First-principles data

Crystal, Symmetry, System, Method, Site-projected magnetic moment of the outermost V atoms [μ_B]
KVP2S7, C2, "(001) surface, ending in half a plane of K over S", r2SCAN, 1.69